DFT results

Formula; Symmetry; System; Functional; E_form [eV]
BaMg6Zn4; P-6m2; neutral Mg interstitial, 33-atom cell, from the pure elements; r2SCAN meta-GGA; 1.6